Simulation summary

compound  space group  functional  remark  ΔH_f [eV per atom]  observed
Na2LaAgI6  P-3m1  r²SCAN  -  -1.37  -
MoHf2S6  R-3  r²SCAN-L  doubtful: it includes the strain energy of another functional's geometry  -1.36  -
Y2Co2SiGe  Imma  r²SCAN  -  -0.67  -
In2Al5Sb7  R3m  GAM  -  0.27  -
PdPtZn10  C2/m  r²SCAN  -  -0.25  -
Mg2Si  P4/nmm  vdW-DF3-opt2  -  -0.08  Mg2Si (cubic, Fm-3m): formation enthalpy = -63.59 kJ/mol
AuGeBi  P3m1  GGA-PBEsol  -  0.04  -
BeGePAs  I2_12_12_1  LDA  -  -0.22  -
Li3MoSe3F3  R3  optB88-vdW  -  -1.79  -
PtAg2  Cmcm  TM  doubtful: it includes the strain energy of another functional's geometry  0.03  -
AlFBrI  R3m  GGA-PBEsol  doubtful: it includes the strain energy of another functional's geometry  -1.31  -
Rb2Zn2OSe2  C2/m  r²SCAN  -  -1.29  -
Sc2Ti2O7  C2/m  r²SCAN  -  -3.57  -
LiCdSb  F-43m  vdW-DF3-opt2  -  -0.39  -
Ba3Hf2PbO9  P-3m1  LDA  doubtful: it includes the strain energy of another functional's geometry  -3.25  -
BaSr5S2Se4  C2/m  PET-OMAD-S (machine-learned potential)  -  -2.10  -
RbNaZn2As2  P-3m1  r²SCAN+D4  doubtful: it includes the strain energy of another functional's geometry  -0.54  -
PbHg2MgTe4  I-4  LDA  doubtful: it includes the strain energy of another functional's geometry  -0.24  -
FeCuAl  P4/nmm  r²SCAN  -  -0.21  -
Al2CN2O2  P6_3/mmc  WC  doubtful: it includes the strain energy of another functional's geometry  -1.57  -
TlSnSe3  P-31m  HSE06+D3(BJ)  doubtful: it includes the strain energy of another functional's geometry  -0.20  -
Gd5AsSb4  I4/mmm  GGA-PBEsol  -  -1.24  -
Cu6ZnAl  P-6m2  GGA-PBEsol  -  -0.14  -
V2MoO8  Cm  r²SCAN+rVV10  doubtful: it includes the strain energy of another functional's geometry  -2.36  -
Rh7Ga  Fm-3m  RPA@r²SCAN  -  -0.19  -
Li4CuNI2  Immm  HSE06  -  -0.84  -
RbScTe2  R-3m  LDA  -  -1.27  -
RhPt2Zn  Cmmm  PET-OMat-S (machine-learned potential)  -  -0.31  -
CuAu3F8  C2/m  r²SCAN+rVV10  -  -1.17  -
Pb7SnS8  Fm-3m  r²SCAN  -  -0.65  -
AgPbBi  C2/m  MACE-MPA-0 (machine-learned potential)  -  0.05  -
In4AuSb5  Imm2  SCAN+rVV10  doubtful: it includes the strain energy of another functional's geometry  -0.08  -